{"formula": "gaseous tetrafluoroethylene (C2F4)", "case": "F atom (bonded to C; one of 4 alike), isolated molecule", "xc": "all-electron r²SCAN ΔSCF on r²SCAN+rVV10 geometries", "F 1s core-level shift (CLS) from the line of F bound to H in gas-phase HF [eV]": 0.55}
{"formula": "rhombohedral LaAlO3", "sg": "R-3c", "case": "pair made of F on the O site and Sr on the La site, charge 0, atom: F with 2 Al at 2.01 to 2.02 Å, 1 Sr at 2.54 Å and 3 La at 2.75 to 2.91 Å, part of the defect", "xc": "PBEsol ΔSCF on r²SCAN geometries", "remark": "such values missed their lab check, which had only other elements", "F 1s core-level binding energy shift relative to substitutional F on the O site in charge state +1 [eV]": -0.20}
{"formula": "clean anatase-TiO2(101) slab", "case": "F atom (bonded to Xe, and to Ti of the surface) of intact adsorbed XeF2, coverage 0.86 per nm²", "xc": "r²SCAN ΔSCF on r²SCAN+rVV10 geometries", "remark": "not checked against measurements; at best metastable, as a reacted form is lower; less sure, as electrons probably drifted into a level that the hole pulls down", "F 1s core-level shift (CLS) from the line of F bound to Xe in gas-phase XeF2 [eV]": -0.30, "final-state term of ΔBE(F 1s) vs. gas-phase XeF2 (reference F bonded to Xe) [eV]": -1.50}
{"formula": "bixbyite In2O3", "sg": "Ia-3", "case": "Zr on In's site next to interstitial F, charge 0, on the In site with 6 O at 2.13 to 2.23 Å, atom: F with 1 Zr at 2.12 Å, 3 In at 2.21 to 2.73 Å and 6 O at 2.36 to 2.68 Å, part of the defect", "xc": "HSE06 ΔSCF on r²SCAN geometries", "remark": "such values missed their lab check, which had only other elements", "F 1s core-level binding energy shift relative to substitutional F on the O site in charge state +1 [eV]": -1.28}
{"formula": "cubic Sc2O3", "sg": "Ia-3", "case": "pair made of Al on the Sc site and F on the O site, charge +1, on the Sc site with 6 O at 2.12 Å, atom: F with 3 Sc at 2.16 to 2.27 Å, 1 Al at 2.29 Å and 5 O at 2.60 to 2.75 Å, part of the defect", "xc": "HSE06 ΔSCF on r²SCAN geometries", "remark": "such values missed their lab check, which had only other elements", "F 1s core-level binding energy shift relative to substitutional F on the O site in charge state +1 [eV]": -0.36}
{"formula": "hydroxyl-covered m-HfO2(-111) with terminal OH at 2.3/nm², bridging OH at 2.3/nm² and H2O at 2.3/nm²", "case": "F atom (bonded to Hf of the surface) of reacted NF3 (split into FNO (with O from the slab, with no bond to the surface) and 2 × F (on Hf)), coverage 0.76 per nm²", "xc": "r²SCAN ΔSCF on r²SCAN+rVV10 geometries", "remark": "not checked against measurements; other products may be lower", "F 1s core-level shift (CLS) from the line of F bound to N in gas-phase NF3 [eV]": -6.24, "initial-state contribution to the F 1s core-level shift relative to F bonded to N in gas-phase NF3 [eV]": -4.42, "final-state term of ΔBE(F 1s) vs. gas-phase NF3 (reference F bonded to N) [eV]": -1.82}
{"formula": "clean β-Si3N4(0001) surface", "case": "F atom (in C2F2; bonded to C; F-C 1.34 Å) of reacted hexafluorobutadiene (split into C2F3 (on N and Si), C2F2 (on N and Si) and F (on Si)), coverage 0.67 per nm²", "xc": "r²SCAN ΔSCF on r²SCAN+rVV10 geometries", "remark": "not checked against measurements; the surface is metastable, as it has a lower form; other products may be lower", "E_B(F 1s) minus E_B of F bonded to C in gaseous C4F6 (F–C 1.31 Å) [eV]": -2.36, "initial-state part of the F 1s shift (relative to F bonded to C in gaseous C4F6, F-C 1.31 Å) [eV]": -0.81, "final-state (screening) part of the F 1s shift (relative to F bonded to C in gaseous C4F6, F-C 1.31 Å) [eV]": -1.55}
{"formula": "CdTe", "case": "pair made of F on the Te site and a Cd vacancy, charge -1, atom: F with 2 Cd at 2.21 to 2.22 Å, part of the defect", "xc": "HSE06 ΔSCF on r²SCAN geometries", "remark": "such values missed their lab check, which had only other elements", "F 1s core-level binding energy shift relative to substitutional F on the Te site in charge state +1 [eV]": -0.54}
{"formula": "α-cristobalite SiO2(101) surface with 4.9 single silanol groups per nm²", "case": "F atom (in F4H3N2W; bonded to W; accepting an H bond from O; one of 3 alike) of the adsorbed product of the step O-WF5* + N2H4 → O-WF4(NHNH2)* + HF (earlier: WF6 binds at O-H and loses F as HF), coverage 0.61 per nm²", "xc": "r²SCAN ΔSCF on r²SCAN+rVV10 geometries", "remark": "not checked against measurements; the product may have lower forms", "F 1s core-level shift (CLS) from the line of F bound to W in gas-phase WF6 [eV]": -2.49, "initial-state contribution to the F 1s core-level shift relative to F bonded to W in gas-phase WF6 [eV]": -1.71, "final-state term of ΔBE(F 1s) vs. gas-phase WF6 (reference F bonded to W) [eV]": -0.78}
{"formula": "amorphous Si2N2O with 1.7 NH2, 3.4 OH and 3.4 NH per nm²", "case": "F atom (in CF2; bonded to C; one of 2 alike) of reacted CF2 (inserted into a surface Si-N bond), coverage 0.85 per nm²", "xc": "r²SCAN ΔSCF on r²SCAN+rVV10 geometries", "remark": "not checked against measurements; one small patch, and a learned potential made the glass; the surface is metastable, as it has a lower form; other products may be lower", "F 1s core-level shift (CLS) from the line of F bound to C in gas-phase CF2 [eV]": -4.33, "initial-state contribution to the F 1s core-level shift relative to F bonded to C in gas-phase CF2 [eV]": -2.30, "final-state term of ΔBE(F 1s) vs. gas-phase CF2 (reference F bonded to C) [eV]": -2.03}
{"formula": "fluorite CaF2", "case": "pair made of Y on the Ca site and a native F interstitial, charge 0, atom: F with 3 Ca at 2.26 to 2.41 Å, 1 Y at 2.28 Å and 1 F at 2.41 Å, 2.3 Å from the defect", "xc": "HSE06 ΔSCF on r²SCAN geometries", "remark": "such values missed their lab check, which had only other elements", "F 1s BE shift vs. pristine crystal [eV]": 0.37}
{"formula": "quartz-type GeO2", "case": "pair made of F on the O site and a Ge vacancy, charge -3, atom: F with 1 Ge at 1.72 Å, part of the defect", "xc": "HSE06 ΔSCF on r²SCAN geometries", "remark": "such values missed their lab check, which had only other elements; an unsure alignment", "F 1s core-level binding energy shift relative to substitutional F on the O site in charge state +1 [eV]": -3.96}
{"formula": "pristine GaN(10-10)", "case": "F atom (bonded to C; one of 6 alike) of intact adsorbed hexafluoroacetylacetone (enol), coverage 1.01 per nm²", "xc": "HSE06 ΔSCF on r²SCAN+rVV10 geometries", "remark": "not checked against measurements; at best metastable, as a reacted form is lower", "core-level F 1s binding-energy shift relative to F bonded to C in gaseous Hhfac, a mean over 6 such atoms [eV]": -1.73}
{"formula": "gaseous fluoromethane (CH3F)", "case": "F atom (bonded to C), isolated molecule", "xc": "CCSD(T) with a fixed core hole on r²SCAN+rVV10 geometries", "F 1s core-level shift (CLS) from the line of F bound to H in gas-phase HF [eV]": -1.45}
{"formula": "F-terminated Si(100)-(2×1) (one F per dimer atom)", "case": "F atom (in F4S, which has no bond to the surface; bonded to S; F-S 1.55 Å; one of 2 alike) of reacted SF6 (split into F4S (with no bond to the surface) and 2 × F (on Si)), coverage 0.85 per nm²", "xc": "HSE06 ΔSCF on r²SCAN+rVV10 geometries", "remark": "not checked against measurements; other products may be lower; less sure, as electrons probably drifted into a level that the hole pulls down", "F 1s core-level shift (CLS) from the line of F bound to S in gas-phase SF6 [eV]": -0.56}
{"formula": "hydroxylated rutile SnO2(110), with 4.7 terminal OH and 4.7 bridging OH per nm²", "case": "F atom (in C2F3O2; bonded to C; one of 3 alike) of the adsorbed product of the step OH* + CF3COOH → O2CCF3* + H2O, coverage 0.78 per nm²", "xc": "HSE06 ΔSCF on r²SCAN+rVV10 geometries", "remark": "not checked against measurements; the product may have lower forms", "F 1s core-level shift (CLS) from the line of F bound to C in gas-phase CF3COOH [eV]": -1.52}